Computed values

Ruddlesden-Popper-type Ba₄Ti₃O₁₀ (stress-free, space group Fmm2, the ideal Ruddlesden-Popper cell's axes a ≤ b, single domain at 0 K and fixed strain) was studied in PBEsol (remark: the same calculation in r2SCAN+rVV10 missed its lab check; functionals disagree over twofold along one direction; the cell is polar, so this may be a frozen ferroelectric's response), where its static k-value in the a direction equals 58.8, its total (electronic + ionic) dielectric constant along b equals 58.8 and its static relative permittivity along the c axis equals 39.1.